monoclinic zirconia, Oᵢ-Ti_Zr pair, q = -2
functional: r²SCAN
remark: such values missed their lab check
initial-state chemical shift of the oxygen 1s binding energy for one atom 3.0 Å from the centre of the defect, referenced to the perfect lattice: 0.01 eV
initial-state chemical shift of the oxygen 1s binding energy for one atom 3.2 Å from the centre of the defect, referenced to the perfect lattice: -0.52 eV
initial-state contribution to the O 1s XPS binding-energy shift from the pristine crystal, averaged over 2 atoms 3.4 Å from the defect centre: -0.41 eV
initial-state chemical shift of the oxygen 1s binding energy for one atom 3.6 Å from the centre of the defect, referenced to the perfect lattice: -0.17 eV
initial-state chemical shift of the oxygen 1s binding energy for one atom 3.7 Å from the centre of the defect, referenced to the perfect lattice: -0.56 eV
initial-state chemical shift of the oxygen 1s binding energy for one atom 4.1 Å from the centre of the defect, referenced to the perfect lattice: -0.50 eV

monoclinic hafnium oxide, Sn_Hf-Sc_Hf pair, q = -1
functional: r²SCAN
remark: such values missed their lab check
initial-state chemical shift of the oxygen 1s binding energy for one atom 0.9 Å from the centre of the defect, referenced to the perfect lattice: -0.12 eV
oxygen 1s initial-state core-level shift (CLS) in binding energy with respect to the pristine crystal, for the one atom with the lower value among 2 inequivalent types 2.2 Å from the center of the defect: -0.44 eV
O 1s BE shift vs. defect-free bulk in the initial-state approximation (single atom 2.2 Å from the defect centre, higher-valued of 2 environments at this distance): -0.07 eV
initial-state chemical shift of the oxygen 1s binding energy for one atom 2.4 Å from the centre of the defect, referenced to the perfect lattice: -0.40 eV
oxygen 1s initial-state core-level shift (CLS) in binding energy with respect to the pristine crystal, for the one atom with the lower value among 2 inequivalent types 2.8 Å from the center of the defect: -0.45 eV
O 1s BE shift vs. defect-free bulk in the initial-state approximation (single atom 2.8 Å from the defect centre, higher-valued of 2 environments at this distance): -0.07 eV